{"formula": "pyrochlore Y2Hf2O7", "sg": "Fd-3m", "xc": "DD-RSH-CAM", "theoretical E_g [eV]": 6.13}
{"formula": "LuB6 (lutetium hexaboride)", "sg": "Pm-3m", "xc": "PET-OMat-S (machine-learned potential)", "remark": "without LO-TO splitting", "highest-frequency Γ mode without LO–TO splitting [cm^-1]": 1381}
{"formula": "ScAgCd2", "sg": "Fm-3m", "case": "ε_biax = +0.8% in the (111) plane", "xc": "rSCAN", "DOS near E_F (about ±0.2 eV) [states/eV per atom]": 0.436, "mean Fermi speed [10⁵ m/s]": 6.015}
{"formula": "SrZrRh2", "sg": "P4/mmm", "xc": "HSE06", "B_0 [GPa]": 98}